Q: What does HSE06 give for Rb2TeO2F4 (I4/m)?
A: The computed band gap is 5.34 eV.

Q: What does SG4 give for InGa4P3Sb2 (R3m) (+3% (0001) biaxial strain)?
A: The volume is 25.4 Å³ per atom.

Task: estimate the PBEsol result for LaIrAs (I41md) (+2% equibiaxial strain in (100), other strain components zero).
Answer: density of states within about 0.2 eV of the Fermi level 0.581 states/eV per atom, energy relative to the unstrained cell 15.41 meV/atom and mean in-plane stress, positive in tension 5.458 GPa

Q: What does B3PW91 give for ordered MgSe0.5Te0.5 (R-3m) (under an applied pressure of 4 GPa)?
A: The computed band gap is 1.66 eV.

Q: What does LDA give for Na2SrGeBr6 (R3)?
A: The volume is 29.3 Å³ per atom.

Task: estimate the MACE-MPA-0 (machine-learned potential) result for La2RuGaSb (P4/mmm) (remark: without LO-TO splitting).
Answer: highest zone-center phonon frequency 308 cm⁻¹

Task: estimate the r²SCAN result for NiAs-type scandium monotelluride (P63/mmc).
Answer: volume 25.7 Å³ per atom

Q: What does PBEsol give for Pb2AlTaO6 (Fm-3m) (under an applied pressure of 6 GPa)?
A: The lowest optical phonon at the zone centre (negative if imaginary) is 12.09 cm⁻¹.

Task: estimate the PBEsol result for GaB2N2P (I-4m2) (+2.4% biaxial strain in the (001) plane).
Answer: strain normal to the (001) plane -1.586 %

Task: estimate the PBEsol result for Hf4CoPd (P4/mmm).
Answer: density 13.56 g/cm³, mean distance to the nearest neighbour 2.788 Å, lattice constant a 3.177 Å, lattice constant c 10.67 Å and mean distance from the Hf site to its first shell of neighbours 3.042 Å

Q: What does rVV10 give for LuBrI2 (P21/m)?
A: The lowest optical phonon at the zone centre (negative if imaginary) is 34.33 cm⁻¹.

Task: estimate the PBEsol result for KRbNa2ZrTe4 (P2).
Answer: mean electron effective mass 1.11 electron masses

Q: What does r²SCAN give for In4N3Sb (R3m)?
A: The formation energy is 0.05 eV per atom.

Task: estimate the PET-OMAD-S (machine-learned potential) result for cadmium indium selenide (I4/m) (remark: without LO-TO splitting).
Answer: highest zone-center phonon frequency 232 cm⁻¹

Task: estimate the r²SCAN result for Pd2Au8InSn (P-1).
Answer: density of states within about 0.4 eV of the Fermi level 0.302 states/eV per atom, highest zone-centre vibration of the computed cell 144.5 cm⁻¹ and energy of mixing from PdAu4In and PdAu4Sn in the C2/m structure -0.973 meV/atom

Q: What does PET-MAD-S 1.6 (machine-learned potential) give for magnesium indium telluride (P-42m)?
A: The volume is 35.9 Å³ per atom.